Computed values

crystal, space group, system, functional, remark, E_form [eV atom⁻¹]
Al₂AsGa₂N₂P, Amm2, "Amm2 ordering, 50% unlike pairs", WC, doubtful: it includes the strain energy of another functional's geometry, -0.41
Ca2PdAu3Al2, P3m1, -, vdW-DF3-opt2, doubtful: it includes the strain energy of another functional's geometry, -0.71
BIn₂N₇Sc₄, I4mm, -, vdW-DF2, doubtful: it includes the strain energy of another functional's geometry, -0.95
Cs₃FO₄Se, I4/mcm, -, HSE06, -, -1.75
V8W, I4/mmm, -, HSE06, -, -0.02
Fe₄GaIr₂Si, P-4m2, -, HSE06, -, -0.42
NiAg4Al5, P3m1, -, PBEsol, -, -0.12
Ti3NbCu2, P4/mmm, -, PBEsol, -, -0.02
CrSn₂Te₆, C2/m, -, SevenNet-l3i5 (machine-learned potential), doubtful: it includes the strain energy of another functional's geometry, -0.14
HfNb2Sn, P21/m, -, PBEsol, -, -0.21
Co₆Cu₂FeNi, Amm2, -, GAM, doubtful: it includes the strain energy of another functional's geometry, 0.08
Li₅Pt, C2/m, -, SevenNet-0 (machine-learned potential), -, -0.29
Cd2Cu4S5Se, P3m1, -, PBEsol, -, -0.26
Cu₃Pb, I4/mmm, -, PBEsol, -, 0.25
AgBi₂SnTe₄, P2/m, -, WC, doubtful: it includes the strain energy of another functional's geometry, -0.14
C₁₂H₁₀O₂, P2₁/c, -, LDA, doubtful: it includes the strain energy of another functional's geometry, 0.00